Mo (space group Im3̄m), Al_Mo–S_Mo defect pair, 108-site supercell, 3.08 Å apart on lattice sites 2.73 Å apart, no shared host neighbours; DFT-r2SCAN; shortest S-Mo interatomic distance 2.41 Å; displacement of S from the ideal lattice site 0.35 Å
amorphous In-Ga-Zn oxide (In:Ga:Zn = 4:1:1), Zn atom (bonded to 4 O; 3.67 Å from the defect) at an O vacancy holding one H (charge -1; as H on metal; the missing O was bonded to 3 In; nearest metals In at 2.0 Å, In at 2.1 Å, In at 2.3 Å, In at 3.1 Å and In at 3.3 Å); DFT-r2SCAN (remark: such values missed their lab check; a learned potential made the glass; metals trap two of the electrons, and in HSE06 such forms are almost never as stable as charge +1; includes a lasting rearrangement of the glass); QCC C_Q for Zn-67 26.8 MHz; EFG tensor asymmetry 0.68
initially bare rutile GeO2(110), after adsorbing 0.9 HCl per nm², 1.07 nm² cell; r2SCAN+rVV10 (remark: from a provisional projection; sensitive to the slab's thickness); initial mean ICOHP of intact Ge–O backbonds, surface Ge later bonded to 1 added Cl -6.25 eV; ICOHP_avg,after of retained Ge–O back bonds for surface Ge coordinated by 1 added Cl -5.26 eV
OsAl (space group Pm-3m), Ar trapped at a vacancy of Os, Ar next to 8 Al and 6 Os; DFT-r2SCAN (remark: not checked against measurements; the small cell strains the interstitial, raising its energy); interstitial Ar–vacancy binding energy without zero-point correction (positive = attractive) 6.56 eV; Eb of interstitial Ar to the vacancy (with ZPE, Eb > 0 for attraction) 6.58 eV
Ru at the coincidence interface of Rh(111) with bcc Ta(110), one solute atom per 0.75 nm², matched at 6:5 surface cells, rotated by 19.5°, Ta strained by -0.4% and -2.4%; DFT-PBEsol (remark: not checked against measurements; an idealized interface, with no sites tried inside the Ta); solute segregation energy to the lowest-energy site from a substitutional site in bulk Rh (negative if bound) 0.05 eV
gas-phase reaction of ZrF₄ with CH₃CH(CH₃)OH to form Zr(CH₃CH(CH₃)O)F₃ by proton transfer and HF elimination; ωB97X-D3(BJ); distance between the newly bonded Zr and O atoms in the first product 1.89 Å; Mayer bond index for the Zr-O bond formed in the first product 0.98; Hirshfeld charge of Zr in the first product 0.97 e; distance between the newly bonded H and F atoms in the second product 0.93 Å; second-product Mayer bond order for the newly created H–F bond 0.97
bare W(110), ordered monolayer of the phosphonic acid C18H39O3P (R-PO(OH)2 → RPO3H* + ½ H2, R = octadecyl), 3.54 molecules per nm², 1 per cell; BEEF-vdW on rev-vdW-DF2 geometries (remark: this kind of calculation missed its lab check; such changes were mostly too negative); work-function modification Δϕ due to the coating -2.06 eV
amorphous Si₃N₄ surface with 4.3 F/nm² and 4.3 NH/nm², etch step (*N)2(*NH)SiF + H2O(g) → (*N)(*NH)SiF(OH) + *NH (H2O breaking the Si-N back bond (to *N)), reacting Si: initial d(Si-F) = 1.59 Å, d(Si-N) = 1.69, 1.80, 1.84 Å, 1.84 Å bond broken, 1.16 nm² supercell; r2SCAN+rVV10 (remark: one patch of a glass that a learned potential made; one site of one small amorphous model; the surface is metastable, as it has a lower form; so low a frequency is only rough); TS imag. freq. (lower limit) 60 cm-1
hexagonal La₂O₃, complex formed by hafnium at the lanthanum position and hafnium at the lanthanum position, charge 0, on the O site with 4 La at 2.37 to 2.45 Å, atom: O with 2 Hf at 2.10 to 2.13 Å and 2 La at 2.48 to 2.49 Å, 2.1 Å from the defect; HSE06 ΔSCF on r2SCAN geometries (remark: such values missed their lab check); O 1s core-level shift relative to the same site in the perfect crystal 0.39 eV; ΔEB(O 1s) relative to the perfect-crystal O site average 0.53 eV
amorphous In-Ga oxide (In:Ga = 1:1), In atom (bonded to 5 O; to 6 O without the defect; 2.58 Å from the defect) at an O vacancy (charge 0; the missing O was bonded to 3 In and 1 Ga; nearest metals In at 1.7 Å, Ga at 1.8 Å, In at 2.2 Å, In at 2.6 Å and Ga at 3.0 Å); DFT-r2SCAN (remark: such values missed their lab check, which had only other elements; a learned potential made the glass); ¹¹⁵In nuclear quadrupole coupling constant (C_Q) 174 MHz; EFG tensor asymmetry 0.65
gaseous VOCl2, name: dichlorooxovanadium; binary-encounter-Bethe (BEB) theory on G0W0 levels//ωB97X-D3(BJ) (remark: not checked against measurements); maximum total EI cross section 11.3 Å²; electron kinetic energy at the ionisation cross-section peak (E_peak) 78 eV
otherwise clean Ge(001)-2×1, reaction PHC(CH3)3* → PC(CH3)3* + H* (decomposition of an adsorbed fragment; the group's H moves to a surface Ge atom that is bonded to its site, and its P atom bonds to a surface Ge atom that is bonded to its site) at neighbouring atoms of two dimers in one row (Ge-PHC(CH3)3 and Ge-H), 2.56 nm² cell; transition-state theory on rev-vdW-DF2//r2SCAN+rVV10 (remark: r2SCAN+rVV10 missed its lab check on barriers); decadic logarithm of the kinetic constant for passing over the barrier, k in s⁻¹, at 300 °C 6.3; decadic logarithm of the kinetic constant for passing over the barrier, k in s⁻¹, at 400 °C 7.3; decadic logarithm of the kinetic constant for passing over the barrier, k in s⁻¹, at 500 °C 8.0
second transition state in the aqueous cleavage of the Si-Cl bond of Si(SiH3)3-Cl (a cluster model of silicon after a halogen's etch) by water, 2 further explicit waters, in pure water, associative path; at this point: Si-Cl breaks and H transfer; ωB97M-V/SMD//B3LYP-D4; Wiberg bond index of the Si–Cl bond to the leaving group 0.23; central Si atomic charge (IAO) 0.39 e; IAO charge q(Cl) of the leaving atom -0.71 e
SiC (space group F-43m), Be on Si's site at the Si core of the 90° Shockley partial, Burgers vector 1/6⟨112⟩, line along ⟨110⟩, glide plane (111), core structure: glide set, with the double-period reconstruction, one defect per 12.3 Å of line; HSE06 on r2SCAN geometries (remark: not checked against measurements); thermodynamically stable defect charge state at the core, midgap Fermi level 0.00 e; most stable charge state in the bulk with the Fermi level at mid-gap -1 e; Fermi level above the bulk VBM at which the defect at the core changes between charge states +2 and +1 0.91 eV; Fermi level above the bulk VBM at which the defect at the core changes between charge states +1 and 0 0.92 eV; charge transition level ε(0/-1) in the bulk, relative to the VBM 0.25 eV; charge transition level ε(-1/-2) in the bulk, relative to the VBM 1.24 eV
the reaction hfac* + NH3* → Hhfac* + NH2* on Rh(100), Hhfac: hexafluoroacetylacetone (enol), hfac: hexafluoroacetylacetonate; optB88-vdW//rev-vdW-DF2 (remark: not checked against measurements); reaction energy at infinite separation of the adsorbed species -0.14 eV
the gas-phase protolysis SiHCl3 + CH3C(O)OH → SiHCl2OC(CH3)(O) + HCl; PBE0-D3(BJ)//ωB97X-D3(BJ); ΔH_rxn at 298 K 5.7 kJ/mol
Si dangling bond (backed by three C) with added SH near the interface of Al2O3 on 4H-SiC(0001), 0.9 Å deep in 4H-SiC, interface 1, Si-face (0001) 4H-SiC/Al₂O₃; HISS (remark: one site in one model; shallow levels aren't counted; a lower structure may be missing; the passivant also bonds to other atoms; the passivant doesn't stay bonded at the defect; the defect moves or rebonds away from this site; a nearby site is lower; a lower state of another sort isn't counted; its depth differs with its charge); favored charge state with the Fermi energy at the 4H-SiC VBM 2 e; lowest-formation-energy charge state at the 4H-SiC conduction band minimum 0.00 e
transition state of the gas-phase protolysis Ti(NH2)2CpCl + NH3 → Ti(NH2)3Cp + HCl, singlet-state reaction; ωB97X-D3(BJ); length of the developing hydrogen–chlorine bond 1.28 Å; Mayer bond order of the developing hydrogen–chlorine bond 0.98
polar Pca2₁ Hf₀.₂₅Zr₀.₇₅O₂ containing Ga on 12.5% of cation sites together with compensating O-site vacancies on 3.12% of O sites, zero pressure, one Zr₂₁Hf₇Ga₄O₆₂ SQS; DFT (LDA) (remark: the polar phase is strongly distorted); orientationally averaged static dielectric constant, clamped cell 38.2; εa at fixed strain (static, long axis) 20.7; static dielectric tensor component ε22 at constant strain 34.2; εc at fixed strain (static, polar axis) 59.5
reconstructed amorphous HfO₂ with F, recoil ejection of HfF4 from the surface, outward kick normal to the surface on all of HfF₄ including shared ligands, 2 Hf-O and 3 F-Hf bonds to the surface, Hf 1.90 Å below the highest atom, A = 1.19 nm², T = 0 K; r2SCAN molecular dynamics (remark: not checked against measurements; may be off, as the trajectory didn't conserve energy well; a learned potential made the glass; the threshold for a recoil of one of its atoms alone could be quite different); threshold recoil energy Eth 11.5 eV; threshold recoil energy divided by the unrelaxed removal energy 0.89
SiH3SiH2 adsorbed on Ni/Si-terminated NiSi(111) precovered with 6.9 Cl per nm², 1.16 nm² cell; rev-vdW-DF2; shortest bond between an Si atom of the adsorbate and an Si atom of the surface 2.35 Å; d_min(Si–Ni), adsorbate Si to surface Ni 2.41 Å; d_min(H–Ni), adsorbate H to surface Ni 1.62 Å; longest Si-H bond length in the adsorbate 1.61 Å; Si-Si bond length of the adsorbed species 2.35 Å
amorphous In-Ga oxide (In:Ga = 1:5), O atom (bonded to 3 Ga; 3.82 Å from the defect) at interstitial H (charge -1; as H on metal; nearest metals Ga at 1.9 Å, In at 1.9 Å, Ga at 3.0 Å, Ga at 3.2 Å and Ga at 3.5 Å); DFT-r2SCAN (remark: such values missed their lab check; a learned potential made the glass; usually not the lowest form at this charge); oxygen-17 quadrupolar coupling C_Q 4.82 MHz; EFG tensor asymmetry 0.53
α-Al₂O₃ (space group R3̄c), complex formed by carbon at the aluminum position and calcium at the aluminum position, charge -3, spin 1/2, about C1 symmetry, nucleus: O with 1 C at 1.46 Å and 3 Al at 1.88 to 2.07 Å, 1.46 Å from the atom with the most spin; r2SCAN on HSE06 geometries; e²qQ/h for ¹⁷O -6.20 MHz; local spin population from Voronoi analysis 0.053 electrons
gaseous [LiF]2, name: lithium fluoride dimer; G0W0@ωB97X-D3(BJ)//ωB97X-D3(BJ) (remark: not checked against measurements); binding energy of occupied level 2 counted down from the HOMO, degenerate levels counted once 13.0 eV; binding energy of occupied level 3 counted down from the HOMO, degenerate levels counted once 13.3 eV; binding energy of occupied level 4 counted down from the HOMO, degenerate levels counted once 13.7 eV; binding energy of occupied level 5 counted down from the HOMO, degenerate levels counted once 33.7 eV